Simulation summary

According to r2SCAN+rVV10, Ca5SrSe6 [C2/m, No. 12] has a volume of 26.6 Å³/atom.
According to r2SCAN+rVV10, Rb6BrF5 [C2/m] has a hole mass (at 3° from [10−1]) of 3.2 m_e, a hole mass (at 3° from [101]) of 24 m_e and a hole mass (along b) of 32 m_e.
At the r2SCAN+rVV10 level, RbS2 [I-42d, No. 122] shows a mean electron mass of 3.80 m_e.
At the r2SCAN + SOC level, AcRbSiO4 [P21/m, No. 11] shows a valence spin splitting of 0.00 meV, a valence spin splitting coefficient α of 0.00 eV Å, a conduction spin splitting of 0.00 meV and a conduction spin splitting coefficient α of 0.00 eV Å.
At the DFT (r2SCAN) level, TaTiCuS4 [Imma, No. 74] shows a band centre from the Fermi level (filled shells, S 3p) of -4.54 eV.
According to DFT (r2SCAN), Gd2TcGa6 [Fm-3m] has a mean Bader basin volume (Gd) of 18.1 Å³, a mean Bader basin volume (Tc) of 20.1 Å³ and a mean Bader basin volume (Ga) of 18.9 Å³.
According to DFT (r2SCAN), Sn4Cu8Sr3 [P63mc, No. 186] has a mean Bader basin volume (Sr) of 19.2 Å³, a mean Bader basin volume (Cu) of 15.8 Å³ and a mean Bader basin volume (Sn) of 27.6 Å³.
According to DFT (r2SCAN), Sr2Pt4ZnAs3 [P-4m2] has a permittivity at 633 nm (ε1) of -0.70 and a permittivity at 633 nm (ε2) of 14.
At the DFT (r2SCAN) level, Sr3PtP4 [Immm] shows a volume of 24.4 Å³/atom.
According to DFT (r2SCAN), SrLiP3O9 [P-1, No. 2] has an elastic constant (C44) of 24.0 GPa, an elastic constant (C55) of 28.8 GPa, an elastic constant (C66) of 34.7 GPa, an elastic constant (C14) of 5.0 GPa, an elastic constant (C15) of 0.3 GPa and an elastic constant (C16) of -20.0 GPa.
According to DFT (r2SCAN), PtRu2Ni [Pmma, No. 51] has an electrons per atom (filled shells, Ni 3d) of 8.8, a band centre from the Fermi level (filled shells, Ni 3d) of -1.84 eV, an electrons per atom (filled shells, Ru 4d) of 7.1, a band centre from the Fermi level (filled shells, Ru 4d) of -3.29 eV, an electrons per atom (filled shells, Pt 5d) of 8.9 and a band centre from the Fermi level (filled shells, Pt 5d) of -3.94 eV.
According to DFT (r2SCAN), In2IrNd [Cmcm, No. 63] has a unscreened plasma energy of free electrons of 3.95 eV, a least unscreened plasma energy over polarisations of 3.55 eV, a lowest plasmon of 12.50 eV, a sunlight absorbed by an opaque piece of 45 %, a daylight through a 10 nm film of 23 % and a width of hyperbolic range of 0.00 eV.
At the r2SCAN+rVV10 level, C8H18N10S2 [P-1, No. 2] shows a mean Bader charge (C) of 0.21 e, a mean Bader charge (H) of 0.11 e, a mean Bader charge (N) of -0.46 e and a mean Bader charge (S) of 0.41 e.
At the DFT (r2SCAN) level, Li13P4N10Br3 [Fm-3m] shows a bulk modulus of 69 GPa.
At the DFT (r2SCAN) level, Ca3Au8Bi [R3m] shows a plasma frequency of 3.08 eV, a rms Fermi velocity of 4.62 ×10⁵ m/s, a resistivity times mean free path of 26.2 ×10⁻¹⁶ Ω m², a lowest plasma frequency of 2.23 eV, a highest plasma frequency of 3.42 eV and a resistivity times mean free path along best axis of 22.1 ×10⁻¹⁶ Ω m².
According to r2SCAN+rVV10, InLiRbBr3 [P21/m, No. 11] has a volume of 35.3 Å³/atom.
According to DFT (r2SCAN), La2NiPt [Amm2] has a theoretical band gap of 0.00 eV.
At the DFT (r2SCAN) level, Y5Rh4In [P4/mmm] shows a field gradient Vzz (In) of -9.66 ×10²¹ V/m², a field gradient's asymmetry (In) of 0.00, a quadrupole coupling size (In) of 180 MHz and a highest NQR line (In) of 30.1 MHz.
According to DFT (r2SCAN), Cr2Ni9Sb [P4/mmm] has a field gradient Vzz (Cr) of -0.18 ×10²¹ V/m², a field gradient's asymmetry (Cr) of 0.00, a quadrupole coupling size (Cr) of 0.653 MHz, a highest NQR line (Cr) of 0.327 MHz, a field gradient Vzz (Sb) of 2.84 ×10²¹ V/m² and a field gradient's asymmetry (Sb) of 0.00.
At the r2SCAN+rVV10 level, Cu2K3Br2Cl5 [I4/mmm, No. 139] shows a volume of 24.3 Å³/atom.
At the DFT (r2SCAN) level, GaInNa2F6 [R3, No. 146] shows a mean Bader charge (Na) of 0.90 e, a mean Bader charge (In) of 0.94 e, a mean Bader charge (Ga) of 2.18 e and a mean Bader charge (F) of -0.82 e.
At the DFT (r2SCAN) level, Co2Ga [Pnma] shows a bulk modulus of 163 GPa.
According to DFT (r2SCAN), Al4CoBa [Pmma, No. 51] has a colour CIELAB (L*) of 76, a colour CIELAB (a*) of -2, a colour CIELAB (b*) of 1 and a colour CIELAB (C*) of 2.
According to DFT (r2SCAN), the 121Sb Mössbauer spectrum of Mg2Sb [P4/nmm, No. 129] has an isomer shift against InSb (Sb) of 0.38 mm/s, a quadrupole coupling (Sb) of 0.31 mm/s, a field gradient Vzz (Sb) of -0.71 ×10²¹ V/m² and a field gradient's asymmetry (Sb) of 0.00.
At the hybrid DFT (HSE06) level, Na2MnVSe4 [P2/m] shows a theoretical gap of one spin of 2.35 eV.
At the DFT (r2SCAN) level, TiIr2Si [Cmcm, No. 63] shows a states at Fermi level with spin-orbit coupling of 0.34 per eV per atom and a cohesive energy with spin-orbit coupling of 6.38 eV/atom.
According to r2SCAN+rVV10, C16H12N4O2S [P-1, No. 2] has an electrons per atom (filled shells, C 2p) of 2.7, a band centre from the valence band top (filled shells, C 2p) of -5.66 eV, an electrons per atom (filled shells, H 1s) of 0.7, a band centre from the valence band top (filled shells, H 1s) of -6.28 eV, an electrons per atom (filled shells, O 2p) of 4.4 and a band centre from the valence band top (filled shells, O 2p) of -4.36 eV.
At the r2SCAN+rVV10 level, Ta6SnK2Br18 [R-3, No. 148] shows a mean Bader charge (K) of 0.88 e, a mean Bader charge (Sn) of 1.22 e, a mean Bader charge (Ta) of 1.27 e and a mean Bader charge (Br) of -0.59 e.
At the r2SCAN+rVV10 level, C17H12O5 [P21, No. 4] shows a mean Bader basin volume (C) of 9.5 Å³, a mean Bader basin volume (H) of 6.3 Å³ and a mean Bader basin volume (O) of 13.9 Å³.
At the r2SCAN + SOC level, C5H9NO3S [P-1] shows a valence spin splitting of 0.00 meV, a valence spin splitting coefficient α of 0.00 eV Å, a conduction spin splitting of 0.00 meV and a conduction spin splitting coefficient α of 0.00 eV Å.
According to r2SCAN+rVV10, CaSrSe2 [R-3m, No. 166] has an electrons per atom (filled shells, Se 4p) of 5.5 and a band centre from the valence band top (filled shells, Se 4p) of -1.37 eV.
At the DFT (r2SCAN) level, K3PuO4(OH)2·2H2O [P21/c, No. 14] shows an energy above hull of 0.0 meV/atom, a cohesive energy of 4.06 eV/atom, a density of 3.79 g/cm³ and a formation energy with spin-orbit coupling of -1.725 eV/atom.